First-principles data

According to vdW-DF-C09, HfP2O6F2 (P-3m1, No. 164) (remark: doubtful) has a hole conductivity effective mass (directional harmonic mean) of 2.132 mₑ. At the LDA level, CuSiP2 (I-42d) (-3.6% uniaxial strain along [100], other dimensions held) shows a D(E) averaged from about 0.2 eV below to about 0.2 eV above E_F of 0.500 states/eV per atom.